When wurtzite AlN with La on 25% of the cation sites, with the dopants filling whole columns along c (stress-free, Al36La12N48 cell, single domain) is calculated with HSE06 (remark: the same calculation in r2SCAN+rVV10 missed its lab check), the d33 is 3.6 pm/V, the d31 is -1.9 pm/V, the d15 is -6.9 pm/V and the piezoelectric strain coefficient d33,f of a laterally clamped film, along c is 2.60 pm/V.
We ran PBEsol on (Li, Sc)-codoped w-ZnO with Li on 4.17% and Sc on 4.17% of cation sites (stress-free, one quasi-random Zn44Li2Sc2O48 cell, single domain) (remark: the same calculation in r2SCAN+rVV10 missed its lab check) and found that its d33 is 13.6 pm/V, its d31 is -6.6 pm/V, its d15 is -13.3 pm/V and its piezoelectric strain coefficient d33,f of a laterally clamped film, along c is 6.61 pm/V.